{"formula": "3C-silicon carbide", "sg": "F-43m", "case": "F_i defect, -1 charge state, 1 × 10²⁰ defects per cm³, excluding phonon scattering by free carriers", "xc": "HSE06 (partly with r2SCAN force constants) + T-matrix and Boltzmann transport", "remark": "the same calculation in r2SCAN missed its lab check on dopants that give free carriers; the defect's scattering is probably a little low; may not be converged in the phonon mesh", "lattice thermal conductivity at room temperature with a boundary scattering length of 20 nm [W m-1 K-1]": 32.0, "lattice thermal conductivity at room temperature with a boundary scattering length of 100 nm [W m-1 K-1]": 77.4, "lattice thermal conductivity at room temperature with a boundary scattering length of 1000 nm [W m-1 K-1]": 161}